| Compound | Symmetry | Case | Theory | Remark | Result |
|---|---|---|---|---|---|
| tetragonal Ba$_3$ZnON$_2$ | #123 | missing nitrogen atom, Δμ at the growth limit of lowest defect ΔH$_f$ | r²SCAN with HSE06 band edges | further charges may be stable | defect formation energy ΔH$_D$,q (q = +2, E$_F$ = E$_V$) -0.73 eV; defect formation energy ΔH$_D$,q (q = +1, E$_F$ = E$_V$) -1.02 eV; defect formation energy ΔH$_D$,q (q = 0, E$_F$ = E$_V$) 0.27 eV |
| Aurivillius-phase Bi$_2$W$_2$O$_9$ | #60 | - | DFT-r2SCAN | - | valence-band Fröhlich constant 4.09; binding energy of the hole polaron 243 meV; polaron-renormalised hole mass 8.7 m_0 |
| monoclinic Tl$_2$ZrS$_3$ | #11 | - | HSE06 + spin-orbit coupling | - | S$_{undoped}$(600 K) with DOS scattering 845 uV/K |
| trigonal BiScOsO$_6$ | #163 | - | DFT-r2SCAN | - | electric field gradient V$_{zz}$ at Os -0.25 ×10²¹ V/m²; electric field gradient asymmetry η at the osmium nucleus 0.00; magnitude of C$_Q$(Os) 5.10 MHz; highest Os NQR frequency 2.55 MHz |
| ZnBr2 | I41/acd | O on Br's site, site 16d at 0 0.25 0.0 | r²SCAN+rVV10 with HSE06 band edges | - | number of unpaired electrons per defect of charge +1 0.00 |
| orthorhombic YAuGeTe$_3$ | #63 | - | r²SCAN+rVV10 | - | electric field gradient V$_{zz}$ at Au -2.87 ×10²¹ V/m²; electric field gradient asymmetry η at the gold nucleus 0.63; magnitude of C$_Q$(Au) 38.0 MHz; highest Au NQR frequency 20.2 MHz |
| tetragonal YFePdGe$_2$ | #119 | - | DFT-r2SCAN | - | critical temperature for antiferromagnetic order 329 K; magnetic transition temperature (MFA) 471 K; asymptotic Curie temperature -80 K; energy span of the magnon dispersion 135 meV; largest spin-wave velocity 40 km/s |
| rhombohedral Sr$_3$WO$_6$ | #148 | tungsten-site niobium, 3b site (0, 0, 0.5), under growth conditions most favorable to the defect | r²SCAN with HSE06 band edges | - | defect formation energy ΔH$_D$,q (q = 0, E$_F$ = E$_V$) 1.36 eV; defect formation energy ΔH$_D$,q (q = -1, E$_F$ = E$_V$) 2.47 eV |